An ordered monolayer of the thiol C12H26S (R-SH → RS* + ½ H2, R = dodecyl) on pristine (111) facet of Cu was studied in r2SCAN+rVV10 on rev-vdW-DF2 geometries (remark: not checked against measurements; without the metal adatoms that real thiolates bind; a small difference, which magnifies errors), where its ΔE per added molecule (3.64 → 4.55 molecules/nm², ΔE < 0 favorable) equals -1.8 eV and its ΔE per added molecule (4.55 → 5.21 molecules/nm², ΔE < 0 favorable) equals -2.7 eV.